Computed values

We ran HSE03 on Ti4Ba2PbSrO12 (I4/mmm, #139) (remark: doubtful: it includes the strain energy of another functional's geometry) and found that its E_mix (ref. SrBaTi2O6 and PbBaTi2O6, both P4/mmm) is -0.069 meV atom⁻¹.